Calculated properties

r²SCAN predicts that Na4PaPu3S8 (R-3m) has a DOS at the Fermi level (SOC included) of 0.64 per eV per atom.
r²SCAN gives tetragonal Re3Ce2Si5 (P4/mnc, #128) a DOS at the Fermi level (SOC included) of 0.74 per eV per atom.
r²SCAN predicts that tetragonal Pt4Pd2Mg2P (I4/mmm, #139) has a DOS at the Fermi level (SOC included) of 0.40 per eV per atom.
r2SCAN+rVV10 predicts that Ba3SbP (Cmmm) has a DOS at the Fermi level (SOC included) of 0.006 per eV per atom.
r2SCAN+rVV10 predicts that rhombohedral Pu2BrCl4 (R-3m, #166) has a DOS at the Fermi level (SOC included) of 1.22 per eV per atom.
r²SCAN predicts that hexagonal Bi2CrHf6 (P-62m, #189) has a DOS at the Fermi level (SOC included) of 0.55 per eV per atom.
r²SCAN predicts that hexagonal Ta5Ge3 (P63/mcm, #193) has a DOS at the Fermi level (SOC included) of 0.49 per eV per atom.
r2SCAN+rVV10 predicts that monoclinic Ag2SbTe2 (Pm, #6) has a DOS at the Fermi level (SOC included) of 0.25 per eV per atom.